1. tetragonal HfTiS4 (P-4m2): MACE-MPA-0 (machine-learned potential) C11 119.1 GPa, C12 118.5 GPa, C13 56.91 GPa, C33 112.2 GPa, C44 -192.3 GPa
2. tetragonal Ba2YTi3O8 (P4/mmm), +3% shear strain between [001] and [100]: DFT (PBE) D(E) averaged from about 0.4 eV below to about 0.4 eV above E_F 0.321 states/eV per atom, energy difference ΔE with respect to the unstrained lattice 2.796 meV per atom, shearing stress 2.280 GPa